Al4In3P4As3 (No. 160), at 3 GPa; DFT-HSE06; calculated direct gap Eg,dir: 1.915 eV